When substitutional Ge at the Si site 4.4 Å below the Co/Si-terminated CoSi(100) surface is calculated with RPBE on rescaled rev-vdW-DF2 geometries (remark: the same calculation in rev-vdW-DF2 missed its lab check on pure metals; the clean slab may be magnetic), the ΔE_sub (Ge from Ge(s), Si to Si(s)) is 1.02 eV. We ran B2GP-PLYP-D3(BJ)//ωB97X-D3(BJ) on the gas-phase dissociative ionization e⁻ + i-C3F7OCH3 → (CF3)2CFOCH2 + H⁺ + 2 e⁻ (parent molecule: heptafluoroisopropyl methyl ether) (remark: this method's mean absolute error is over its lab check's limit) and found that its 0 K thermochemical threshold energy is 17.74 eV. When a Zn atom (bonded to 4 O; 3.47 Å from the defect) at an O vacancy (charge 0; the missing O was bonded to 1 In and 3 Zn; nearest metals In at 1.3 Å, Zn at 1.7 Å, Zn at 2.4 Å, Zn at 2.6 Å and Zn at 3.5 Å) in amorphous InZnO_x (In/Zn = 1/2) is calculated with r2SCAN meta-GGA (remark: not checked against measurements; a learned potential made the glass; with the core hole its sign may differ), the ΔEB(Zn 1s, initial state) with respect to the pristine-film Zn average is -0.12 eV and the defect-induced initial-state shift in the Zn 1s binding energy of the same atom is 0.04 eV. When the solution-phase reaction HF + SiF(OH)(OSiH3)2 → SiH3(OH) + SiF2(OH)(OSiH3) (solvent: water) (non-ionized species at 1 mol·L⁻¹ in pure water, solvent not modeled explicitly) is calculated with DLPNO-CCSD(T)/CBS//B3LYP-D4 plus ωB97M-V/SMD solvation (remark: checked against only a few measurements; the continuum hydrates HF too weakly), the Gibbs free energy change for the reaction at 25 °C is -21.5 kJ/mol. When the reaction N-H* + MoCl5 → N-MoCl4* + HCl at a full inhibitor layer of dichlorodimethylsilane (bound by SiMe2Cl2 + H* → SiC2H6Cl* + HCl; 2.6 per nm²) on a-Si3N4 slab terminated by NH2 (4.3 nm⁻²) and NH (4.3 nm⁻²) (supercell area of 1.16 nm²) is calculated with r2SCAN+rVV10 (remark: not checked against measurements; from a constrained structure, not a true saddle; its edge-sharing tetrahedra may be unusually reactive; one patch of a glass that a learned potential made; the slab has a lower form), the saddle-point energy relative to the isolated reactants is 0.18 eV and the ΔETS, inhibited minus uninhibited surface, each at its best site is 1.18 eV. When the gas-phase DEA channel SnCl3(O2CH) + e⁻ → SnCl2(O2CH)⁻ (rearranged) + Cl is calculated with B2GP-PLYP-D3(BJ)//ωB97X-D3(BJ) (remark: not checked against measurements), the 0 K thermochemical threshold energy is -0.60 eV. When an Al atom (bonded to 2 C and Cl, and to Si and Ti of the surface) of intact adsorbed AlMe2Cl on bare C54-TiSi2(001) (coverage 0.64 per nm²) is calculated with RPBE ΔSCF on r2SCAN+rVV10 geometries (remark: its lab check passed, but had no case like this; the thin slab distorts; the surface is metastable, as it has a lower form; its calibration, in a metal, may not carry over; at best metastable, as a reacted form is lower), the aluminum 2p3/2 electron binding energy below the Fermi level after calibration against a single experimental peak is 73.36 eV. When the Ru(CO)3···HI precursor complex on the gas-phase oxidative-addition pathway to RuHI(CO)3 (singlet state) is calculated with PBE0-D3(BJ)//ωB97X-D3(BJ) (remark: not checked against measurements), the ΔH_298 with respect to the isolated reactants is -92.6 kJ/mol. When a Sr dopant on an In site in zinc-blende InP (at the chemical-potential limit giving the lowest formation energy, Δμ(Sr) = -2.46 eV, Δμ(In) = -0.47 eV (elemental references)) is calculated with r2SCAN+rVV10 with HSE06 band edges (remark: not checked against measurements), the formation energy in the +1 charge state with the Fermi level at the valence band maximum is 2.40 eV, the formation energy in the -1 charge state with the Fermi level at the valence band maximum is 3.02 eV and the formation energy with the Fermi level at midgap is 2.31 eV. We ran a collision-limit estimate on ωB97M-V//PBE0-D3(BJ) on the gas-phase reaction Zr(NEt2)(OMe)3 → Zr(OMe)3 + NEt2 (remark: not checked against measurements) and found that its upper bound on log10(k∞/s⁻¹) at 200 °C is -18.6, its upper bound on log10(k∞/s⁻¹) at 300 °C is -11.8 and its upper bound on log10(k∞/s⁻¹) at 400 °C is -7.0. When gaseous FeI3 (name: iron triiodide) is calculated with binary-encounter-Bethe (BEB) theory on Hartree-Fock orbitals with an ωB97M-V threshold (remark: not checked against measurements; Hartree-Fock's electronic state may differ from DFT's), the electron-impact ionization rate constant (Maxwellian EEDF, Te = 2 eV) is 7.6e-16 m³/s, the electron-impact ionization rate constant (Maxwellian EEDF, Te = 3 eV) is 5.9e-15 m³/s, the electron-impact ionization rate constant (Maxwellian EEDF, Te = 5 eV) is 3.5e-14 m³/s and the electron-impact ionization rate constant (Maxwellian EEDF, Te = 10 eV) is 1.5e-13 m³/s. When gaseous Co(SiH3)(CO)4 is calculated with ωB97M-V//PBE0-D3(BJ), the ground-state spin multiplicity is 1. We ran ωB97M-V//ωB97X-D3(BJ) on the gas-phase dissociation NClBr2⁻ → NBr2 + Cl⁻ (remark: not checked against measurements) and found that its ΔE of dissociation at 0 K is 0.51 eV. When the reaction CH2C(CH2)NH* → CH2C(CH2)N* + H* on Si-terminated CoSi2(111) is calculated with harmonic transition-state theory on r2SCAN+rVV10//rev-vdW-DF2 (remark: the same calculation in rev-vdW-DF2 missed its lab check on barriers), the log10 of the forward rate constant in s⁻¹ at 200 °C is 3.8, the log10 of the forward rate constant in s⁻¹ at 300 °C is 5.4, the log10 of the forward rate constant in s⁻¹ at 400 °C is 6.5 and the log10 of the reverse reaction rate per site in s⁻¹ at unit coverages and 300 °C is 4.7. When the reaction Hthd → thd* + H* (by O-H scission, opening one of the surface's Si-O bonds; Hthd = 2,2,6,6-tetramethyl-3,5-heptanedione (enol)) on amorphous SiO2 with 4.1 OH/nm² (cell footprint 1.45 nm², gas pressure set to 10 Pa) is calculated with transition-state theory on ωB97M-V//r2SCAN+rVV10 (remark: r2SCAN+rVV10 missed its lab check on sticking probabilities; one patch of a glass that a learned potential made; the slab has a lower form; with estimated vibrations), the common logarithm of the forward reaction rate coefficient (per second, from the adsorbed state) at 250 °C is -0.8. We ran rev-vdW-DF2 on detachment of acac from BH2 in BH2OC(CH3)(CHC(CH3)(O))* on Rh(111), with both fragments remaining adsorbed (acac: acetylacetonate) (remark: not checked against measurements) and found that its ΔrE for separately adsorbed species is 0.11 eV. When F atom loss from gas-phase PHF2⁻ to give PHF⁻ is calculated with ωB97M-V//ωB97X-D3(BJ) (remark: not checked against measurements; the ion is at best metastable), the ΔE of dissociation at 0 K is 4.19 eV. We ran r2SCAN + SOC + Boltzmann transport with a constant relaxation time on 1T-CoTe2 (after r2SCAN structural relaxation) (remark: the same calculation in r2SCAN missed its lab check on Hall coefficients for a constant mean free path; without dispersion, so weakly bound layers or chains may lie too far apart; so anisotropic that a polycrystal's value can lie far from the mean) and found that its initial slope dρ_H/dB of the ordinary Hall resistivity for B ∥ a at 295 K (negative if electron-like) is 1.28 ×10⁻¹⁰ m³/C, its 295 K low-field ordinary Hall coefficient (B along c, electrons negative, holes positive) is 2.31 ×10⁻¹⁰ m³/C and its orientation-averaged normal Hall coefficient at 295 K (low field, negative for n-type conduction) is 1.62 ×10⁻¹⁰ m³/C. We ran scalar-relativistic LDA on an isolated pair of neutral Ru and Au atoms (lowest electronic state found, spin-unrestricted) (remark: unlike r2SCAN's) and found that its number of spin-up minus spin-down electrons with the atoms 0.4 Å apart is 3 and its number of spin-up minus spin-down electrons with the atoms 0.7 Å apart is 1. When acid-promoted hydrolysis of the Si–C linkage in Si(OH)3–CH2SiH3 (model compound for SiC or SiCO) with aqueous H3O⁺ (3 additional explicit water molecules, 1 M etchant, dissociative pathway) is calculated with ωB97M-V/C-PCM//B3LYP-D4 (remark: this method missed its lab check; probably too high, as the hydronium must stay beside the bond), the G(product complex) − G(separated reactants) at 25 °C is -32.7 kJ/mol. We ran dielectric-dependent range-separated hybrid r2SCAN on an adatom of H on free-standing monolayer 1T-ZrSe2 and found that its favored charge state with the Fermi energy at the gap centre is 1 e, its most positive thermodynamically stable charge is 1 e and its lowest accessible stable charge state q is -1 e. When the fcc Al Σ17[001](410) symmetric tilt GB is calculated with LAK + Landauer transport (remark: the same calculation in r2SCAN missed its lab check), the specific resistance is 0.330 fΩ m², the mean probability of electron backscattering at the interface is 32.0 % and the Landauer G/A is 0.9701 ×10¹⁵ S/m². We ran CCSD(T)//ωB97X-D3(BJ) on the electron-induced dipolar dissociation of gaseous PtCl2(CO) into Cl⁻ and PtCl(CO)⁺ (remark: not checked against measurements) and found that its 0 K thermochemical threshold energy is 8.78 eV. When the reaction Si2H6(g) → Si2H5* + H* (dissociative adsorption) at the two atoms of one dimer (bare Si and bare Si) on adsorbate-free Si0.75Ge0.25(001)-(2×1) (surface supercell of 2.41 nm²) is calculated with RPBE//r2SCAN+rVV10 (remark: not checked against measurements; one random arrangement of the alloy), the adsorption energy before reaction (negative if bound) is 0.15 eV and the E(product) − E(separated reactants) is -1.53 eV. We ran r2SCAN meta-GGA on a Ga atom (bonded to 5 O; 3.63 Å from the defect) at interstitial H (charge -1; as a hydroxyl; nearest metals Zn at 2.3 Å, Zn at 2.4 Å, Ga at 2.4 Å, Zn at 2.7 Å and Zn at 2.9 Å) in amorphous indium gallium zinc oxide with an atomic ratio of In:Ga:Zn = 1:3:6 (remark: such values missed their lab check; a learned potential made the glass; metals trap two of the electrons, and in HSE06 such forms are almost never as stable as charge +1) and found that its gallium-71 quadrupolar coupling C_Q is -18.6 MHz and its quadrupole asymmetry parameter η is 0.83. We ran ωB97M-V//ωB97X-D3(BJ) on gaseous Rh(acac)3⁻ (anion of: tris(acetylacetonato)rhodium) and found that its spin multiplicity of the ground state is 2. When MgAg2Cd (space group #225) (after r2SCAN structural relaxation) is calculated with HSE06 hybrid DFT, the G/A (ballistic) across (001) is 0.802 ×10¹⁵ S/m², the G/A (ballistic) across (110) is 0.786 ×10¹⁵ S/m² and the G/A (ballistic) across (111) is 0.828 ×10¹⁵ S/m². We ran rev-vdW-DF2 on CHCHNH adspecies on the Si termination of NiSi2(111) and found that its shortest C-Si distance (adsorbate C, surface Si) is 1.86 Å, its shortest N-Si distance (adsorbate N, surface Si) is 1.78 Å, its d(C–H) in the adsorbate is 1.10 Å, its carbon–carbon bond length in the adsorbate is 1.37 Å, its d(C–N) in the adsorbate is 1.38 Å and its d(N–H) in the adsorbate is 1.02 Å. We ran PBEsol ΔSCF on r2SCAN+rVV10 geometries on a surface W atom (bonded to H and 10 W, and to C and Ga of the adsorbate; 0.1 Å above the adsorbate-free surface's top heavy atom) beside reacted GaMe3 (split into CH3Ga (on W) and 2 × CH3 (on W)) on clean W(110) surface (surface coverage 0.88 nm⁻²) (remark: its lab check passed, but had no case like this; other products may be lower) and found that its tungsten 4f7/2 electron binding energy below the Fermi level after calibration against a single experimental peak is 31.35 eV and its XPS chemical shift of W 4f7/2 from the substrate component is -0.04 eV. We ran r2SCAN+rVV10 with PBEsol's Born charges and ε∞ on the rutile polymorph of TiO2 ((101) film strained 25% of the way to the lattice of RhO2, space group P21/c, the ideal rutile cell's axes, single domain at 0 K and fixed strain) (remark: this method missed its lab check; functionals disagree over twofold along one direction; undoped rutile TiO2 comes out much too soft) and found that its average total (electronic + ionic) dielectric constant is 287, its static dielectric constant perpendicular to the film is 361, its a-axis static dielectric constant is 254, its static κ along the b axis is 228 and its static dielectric constant along c is 379. When the reaction Sc(HCOO)2* + F* → Sc vacancy + ScF(HCOO)2(g) at a top Sc atom (originally bonded to 5 F) on ScF3(100), fivefold site (cell area 1.62 nm²) is calculated with RPBE//r2SCAN+rVV10 (remark: not checked against measurements; a state may be metastable; the vacancy's form may be peculiar to r2SCAN+rVV10), the desorption energy (E_des) of the etch product is 4.21 eV. When an O atom (bonded to 2 In and 1 Ga; 2.34 Å from the defect) at interstitial H (charge +1; as a hydroxyl; nearest metals In at 2.6 Å, In at 2.8 Å, In at 2.9 Å, In at 3.0 Å and Ga at 3.1 Å) in amorphous indium gallium zinc oxide with an atomic ratio of In:Ga:Zn = 2:2:1 is calculated with r2SCAN meta-GGA (remark: such values missed their lab check; a learned potential made the glass), the oxygen-17 quadrupolar coupling C_Q is 5.99 MHz and the quadrupole asymmetry parameter η is 0.30.